Computed values

* C5 Si6 Sn1 (#157): PBEsol+D3(BJ) ΔHf 0.25 eV per atom